Simulation summary

orthorhombic KAg3ZrSe2S2 [Cmm2] | B3LYP (remark: doubtful: it relaxed to a cell whose proportions differ from the given one's by over 8%) | volume: 30.8 Å³/atom
tetragonal Mg2FeRh4Ge (magnesium iron rhodium germanide) [P4/mmm], neutral Va_Ge, 32-atom cell, from the pure elements | r2SCAN+rVV10 | defect formation energy: 4.20 eV
hexagonal Hf3Cu4Si2 (hafnium copper silicide) [P-62m], (10-10) face, 21.6 Å film | HSE (remark: doubtful: it includes the strain energy of another functional's geometry) | surface energy σ: 2.37 J/m²
triclinic Tl2Pb2Se3 (thallium lead selenide) [P-1] | HSE12 | computed widest band gap in the vicinity of the Fermi level: 0.723 eV | computed gap between the highest occupied and lowest unoccupied levels: 0.723 eV
AgCuNiSn [R-3m], (10-10) surface, 3.8 Å film | GGA-PBEsol | surface energy σ: 1.28 J/m²
hexagonal Ag6SnSb (silver tin antimonide) [P-6m2] | MACE-MPA-0 (machine-learned potential) | transverse acoustic velocity vT in polycrystalline form: 1.386 km/s | θD from elastic constants: 172.1 K
tetragonal Y2VAsO8 [I-4] | vdW-DF3-opt2 | G_VRH: 66.49 GPa | polycrystalline Young's modulus (Hill): 174.1 GPa | highest Γ-point phonon frequency of the simulation cell: 807.6 cm-1 | Poisson's ratio (Hill): 0.309 | isotropic aggregate VP: 6.903 km/s | transverse acoustic velocity vT in polycrystalline form: 3.627 km/s
Pb3SnS4 [P21/m], (010) surface, 6.2 Å film | HSE | EA: 3.56 eV
trigonal intermetallic Au6CuInSn8 [P-3m1] | r2SCAN+SOC (remark: doubtful) | DOS within ~0.4 eV of EF: 0.330 states/eV per atom
orthorhombic intermetallic Co6Fe3Al2In [Immm] | HSE | DOS within ~0.4 eV of EF: 0.355 states/eV per atom | DOS spin polarization near EF: -31.77 % | max. atomic spin moment ms: 3.279 Bohr magnetons | energy of mixing ΔE_mix (reference states: Co2FeAl and Co2FeIn, both in space group Fm-3m): 15.55 meV/atom
tetragonal HfZrO4 (hafnium zirconium oxide) [I41/amd], (110) face, 3.6 Å film | PET-MAD-S 1.6 (machine-learned potential) | surface energy σ: 1.12 J/m²
Zr3GaO [Cmcm] | LDA | DOS within ~0.2 eV of EF: 0.546 states/eV per atom
orthorhombic Ca2ScPt4Si3 (calcium scandium platinum silicide) [C222], neutral O_i, 30-atom cell, from the pure elements | MACE-MPA-0 (machine-learned potential) | defect formation energy: -3.18 eV
Hf3Zn2 [P4/mmm], (101) surface, 12.7 Å film | HISS | E_vac − EF: 4.04 eV
lithium niobate-type MgTiO3, Sb_Ti, 1 in 8 | r²SCAN | unit-cell edge length a: 5.094 Å | cell parameter along the c axis: 13.79 Å | average bond length at the dopant site (3 nearest neighbors): 2.000 Å | relative change in volume per atom: 1.460 %
orthorhombic Li4CuNCl2(100) surface [Immm], 9.0 Å film | PBEsol+U (remark: doubtful: it includes the strain energy of another functional's geometry) | surface energy σ: 0.88 J/m²